Simulation summary

Within HSE06, a pair made of a missing hafnium atom and fluorine at the oxygen position in ferroelectric orthorhombic HfO2 (remark: F_O–v_Hf(+1) can rearrange into a lower defect; the host may rearrange around F_O–v_Hf(+1); F_O–v_Hf can rearrange into a lower defect) is found to have a net spin moment (charge +1) of 0 μB.